Simulation summary

Task: estimate the r2SCAN+D3(BJ) result for In₃GaAs₄ (Amm2) (remark: doubtful: it includes the strain energy of another functional's geometry).
Answer: energy of mixing ΔE_mix (reference states: InAs and GaAs, both in space group P42/mnm) 18.24 meV atom⁻¹